Calculated properties

| Formula | Case | Theory | Result |
|---|---|---|---|
| product complex of the gas-phase ligand exchange NiH(tmeda)Cl + AlH3 → NiH2(tmeda) + AlH2Cl | triplet; tmeda: tetramethylethylenediamine | ωB97X-V | Ni-Cl distance (bond that the reaction breaks) 3.55 Å; Ni-Cl Mayer bond order (bond that the reaction breaks) 0.03; Al-H distance (bond that the reaction breaks) 1.69 Å; Al-H Mayer bond order (bond that the reaction breaks) 0.64; Ni-H distance (bond that the reaction forms) 1.78 Å; Ni-H Mayer bond order (bond that the reaction forms) 0.31 |
| transition state of the gas-phase silylation Ni(tmeda)Cl2 + SiH2Cl2 → Ni(SiHCl2)(tmeda)Cl + HCl | triplet path; tmeda: tetramethylethylenediamine | ωB97X-V | Ni-Cl distance (breaking bond) 2.73 Å; Ni-Cl Mayer bond order (breaking bond) 0.32; H-Si distance (breaking bond) 2.09 Å; H-Si Mayer bond order (breaking bond) 0.17; Ni-Si distance (forming bond) 2.45 Å; Ni-Si Mayer bond order (forming bond) 0.73 |